Simulation summary

ilmenite (TiFeO3)
functional: r²SCAN+D4
magnetic moment: 0.80 μB per atom

cubic Sn3Ce (Pm-3m)
functional: r²SCAN
remark: in its own antiferromagnetic order
magnetic moment: 0.00 μB per atom

ferrosilite (FeSiO3) (Pbca)
functional: BLYP
remark: in its own antiferromagnetic order
magnetic moment: 0.00 μB per atom

C15 Co2Ta (Fd-3m)
functional: optB86b-vdW
magnetic moment: 0.20 μB per atom